Computed values

Task: estimate the HISS result for the (0001) facet of lutetium oxide (R-3c) (9.8-Å-thick slab).
Answer: ionization potential 4.84 eV

Q: What does PBEsol+SOC give for the (010) facet of InAl2AsSb2 (Imm2) (19.4-Å-thick slab)?
A: The ionization potential is 4.78 eV.